Calculated properties

Within r2SCAN, Si at the (112̄1)[11̄00] symmetric tilt grain boundary of hcp Ru (substituting for Ru on the boundary plane, one solute atom per 0.84 nm²) (remark: this method missed its lab check) is found to have a segregation energy from a substitutional site in bulk Ru (negative if bound) of -0.72 eV.